- Hf-substituted rutile TiO2 (1 Hf_Ti per 8-f.u. cell), (101) film coherently strained to SnO2, space group P1, axes of the ideal rutile cell, single domain at 0 K and constant strain: r2SCAN+rVV10 with PBEsol's Born charges and ε∞ (remark: this method missed its lab check; for one orientation of the dopants; the cell is polar, so this may be a frozen ferroelectric's response; undoped rutile TiO2 comes out much too soft) permittivity between fields of ±1 MV/cm (normal to the film) 138, polarization induced by 1 MV/cm (normal to the film, in the stiffer sense) 11.75 μC/cm², energy density stored at 1 MV/cm (normal to the film, in the stiffer sense) 5.72 J/cm³
- solid Ca(C2H12B2N)2(dme) (C2H12B2N has SMILES [BH3-][N+]([BH3-])(C)C), molecular crystal, space group P-1, 4 formula units per primitive cell: r2SCAN+rVV10//rev-vdW-DF2 (remark: the same calculation in rev-vdW-DF2 missed its lab check on differences between like compounds) static sublimation energy (no vibrations) 122.8 kJ/mol, sublimation enthalpy at 298 K (estimated as the static energy minus 2RT) 117.9 kJ/mol
- gas-phase dissociation isoprene → CH2CHCCH2 + CH3, parent molecule: 2-methyl-1,3-butadiene: CCSD(T)//ωB97X-D3(BJ) (remark: not checked against measurements) bond dissociation energy at 0 K 3.91 eV
- Ga1 Pd2 [Pnma], r²SCAN meta-GGA geometry, axes labelled c, a, b from longest to shortest: LAK + Boltzmann transport with a constant relaxation time (remark: the same calculation in r2SCAN missed its lab check on Hall coefficients for a constant mean free path) ordinary weak-field Hall coefficient at 295 K (negative if electron-like) (field along a) 1.78 ×10⁻¹⁰ m³/C, ordinary weak-field Hall coefficient at 295 K (negative if electron-like) (field along b) 0.122 ×10⁻¹⁰ m³/C, ordinary weak-field Hall coefficient at 295 K (negative if electron-like) (field along c) 2.31 ×10⁻¹⁰ m³/C, ordinary weak-field Hall coefficient at 295 K (negative if electron-like) (averaged over directions) 1.40 ×10⁻¹⁰ m³/C
- dissociative electron ionisation of an isolated TaI4 molecule giving neutral TaI3, I⁺ and 2 outgoing electrons: PBE0-D3(BJ)//ωB97X-D3(BJ) (remark: not checked against measurements; includes a large, rough spin-orbit shift; a ground state's spin is unsure) thermochemical threshold energy at 0 K 13.54 eV
- metal-insulator-metal stack of amorphous HfO2 and amorphous SiO2 with TiN(001) electrodes (oxygen excess of 1.7 nm⁻²), Ti atom (bonded to 1 O at 1.89 Å and 6 N at 2.05 to 2.34 Å; bonded to the added O; 2.1 Å into the electrode from the electrode's outer plane against the amorphous HfO2) at interstitial O (3.2 Å into the electrode from the electrode's outer plane against the amorphous HfO2) in a stack: PBEsol ΔSCF on r2SCAN geometries (remark: atoms' shifts narrowly missed their lab check; one small model of the interface) core-level Ti 2p binding-energy shift (relative to the same atom without the defect) 0.28 eV, initial-state part of the Ti 2p shift (relative to the same atom without the defect) 0.23 eV, final-state (screening) part of the Ti 2p shift (relative to the same atom without the defect) 0.05 eV
- (3 OH + H2O)/GaN(0001) with one adsorbate atop every surface Ga, band of the O-H stretch of hydrogen-bonded OH2 bonded to Ga (the 4th highest in wavenumber of 5 such; 2 modes per cell), A_cell = 1.0 nm²: GGA-PBEsol (remark: the slab has an unscreened polarization field) harmonic wavenumber (intensity-weighted mean) 2405 cm-1
- gaseous WCl2(OH)4: PBE0-D3(BJ) dipole moment 2.12 D, HOMO energy -8.40 eV, calculated HOMO-LUMO gap 4.82 eV, zero-point energy 152.8 kJ/mol, standard entropy at 298 K 428 J/(mol K), harmonic wavenumber of the strongest infrared band 654 cm-1
- bare TiN(100) surface, reaction [C2H3O2]* + MoCp2H2 → H* + [C2H3O2]MoH(C5H5)2* (MoCp2H2 = bis(cyclopentadienyl)dihydridomolybdenum) at a full inhibitor layer of acetic acid (bound by AcOH → C2H3O2* + ½ H2; 5.6 per nm²), slab cell with a surface area of 1.78 nm²: r2SCAN+rVV10 (remark: an unconfirmed saddle) reacting Mo-O distance at the transition state 2.66 Å, reacting H-Ti distance at the transition state 2.12 Å, reacting Mo-H distance at the transition state 2.47 Å, reacting O-Ti distance at the transition state 4.17 Å
- H at an interstitial site in a-In2O3, EF at CBM, ½H2 as reference state, 180-atom structure no. 7: DD-PBE0 (remark: a learned potential made the glass; not checked against measurements; includes a lasting rearrangement of the glass) formation energy at the most stable site (charge -1, as a hydroxyl beside two trapped electrons) 0.00 eV
- the gas-phase reaction Ag(iPr-amd) + H2O → Ag(OH) + HiPr-amd, iPr-amd: N,N'-diisopropylacetamidinato: ωB97M-V//PBE0-D3(BJ) (remark: not checked against measurements; the saddle lies below the separated products; the reactants first form a complex; the barrier from the reactants' complex may be much higher) activation enthalpy at 298 K (one step, from separated reactants) -59.6 kJ/mol, Gibbs energy of activation at 298 K and 1 bar (one step, from separated reactants) -11 kJ/mol, Gibbs energy of activation at 500 K and 1 bar (one step, from separated reactants) 23 kJ/mol, Gibbs energy of activation at 700 K and 1 bar (one step, from separated reactants) 56 kJ/mol
- decomposition of adsorbed Pt(acac)2 to adsorbed Pt(acac) and adsorbed acetylacetonate on Pt(111), acac: acetylacetonate: r2SCAN+rVV10//rev-vdW-DF2 (remark: this method puts whole depositions too far uphill) reaction energy (each species adsorbed separately) 0.54 eV